formula	symmetry	system	functional	remark	result
B2 PdCu	-	-	DFT (r2SCAN)	-	D(E) averaged from about 0.2 eV below to about 0.2 eV above EF 0.819 states/eV per atom; Fermi velocity averaged over the Fermi surface 3.448 10⁵ m/s; intraband plasma frequency ωp (isotropic average) 5.968 eV; directionally averaged resistivity–mean free path product 9.697 10⁻¹⁶ Ω m²
ZrGa2	P6/mmm	-	N12-SX	-	D(E) averaged from about 0.2 eV below to about 0.2 eV above EF 0.143 states/eV per atom
CaYSe2	P4/mmm	-	DFT (r2SCAN)	-	D(E) averaged from about 0.2 eV below to about 0.2 eV above EF 0.297 states/eV per atom; Fermi velocity averaged over the Fermi surface 7.920 10⁵ m/s; Hill shear modulus 43.49 GPa; polycrystalline Young's modulus (Hill) 107.6 GPa; second-order elastic constant C11 121.6 GPa; second-order elastic constant C12 65.84 GPa
CaHfPt2Al	I-4m2	-	DFT (LDA)	-	D(E) averaged from about 0.2 eV below to about 0.2 eV above EF 0.695 states/eV per atom
TiWIrAl3	Amm2	-	hybrid DFT (HSE06)	-	D(E) averaged from about 0.2 eV below to about 0.2 eV above EF 0.322 states/eV per atom
CaIrAl4Si2	P4/mmm	-	hybrid DFT (HSE06)	-	D(E) averaged from about 0.2 eV below to about 0.2 eV above EF 0.157 states/eV per atom; Hill shear modulus 57.57 GPa; polycrystalline Young's modulus (Hill) 145.4 GPa; second-order elastic constant C11 169.1 GPa; second-order elastic constant C12 64.79 GPa; second-order elastic constant C13 66.17 GPa
BaCaCuAl	R3m	same cell size and shape as BaCaCuGa	DFT (LDA)	-	D(E) averaged from about 0.2 eV below to about 0.2 eV above EF 0.879 states/eV per atom; Fermi velocity averaged over the Fermi surface 3.021 10⁵ m/s
TiHfGa6	P4/mmm	-	SOGGA	doubtful	D(E) averaged from about 0.2 eV below to about 0.2 eV above EF 0.522 states/eV per atom
Ag3Al	Pmm2	-	hybrid DFT (HSE06)	doubtful: the k-mesh, or the interpolation on it, may be too coarse	D(E) averaged from about 0.2 eV below to about 0.2 eV above EF 0.234 states/eV per atom
HfMoSi	P-62m	-	LDA (VWN)	-	D(E) averaged from about 0.2 eV below to about 0.2 eV above EF 1.045 states/eV per atom
Cu2Al3	P-3m1	applied [11-20]–[0001] shear of +3.6%	DFT (LDA)	-	D(E) averaged from about 0.2 eV below to about 0.2 eV above EF 0.253 states/eV per atom; E(ε) − E(0) 3.226 meV/atom; shearing stress 1.877 GPa
Hf2Ta2CN3	Pmmm	-	OFR2	-	D(E) averaged from about 0.2 eV below to about 0.2 eV above EF 0.335 states/eV per atom